DFT results

Compound, Symmetry, Method, "Electrons per atom (filled shells, La 5d)", "Band centre from the Fermi level (filled shells, La 5d) [eV]", "Electrons per atom (filled shells, La 4f)", "Band centre from the Fermi level (filled shells, La 4f) [eV]", "Electrons per atom (filled shells, Y 4d)", "Band centre from the Fermi level (filled shells, Y 4d) [eV]"
Y6La2Ca, "P-1, no. 2", r2SCAN, 2.5, -1.02, 0.1, -0.59, 2.0, -0.88